Computed values

Calculations on SbFeO3 (R3m) (-1.5% uniaxial deformation along [0001]) with SevenNet-l3i5 (machine-learned potential) yield an energy relative to the unstrained cell of 0.976 meV/atom and a uniaxial stress, positive in tension of -1.543 GPa.
With MACE-MPA-0 (machine-learned potential), we obtain for MnFe2 (C2/m) (remark: doubtful) a volume of 10.8 Å³ per atom.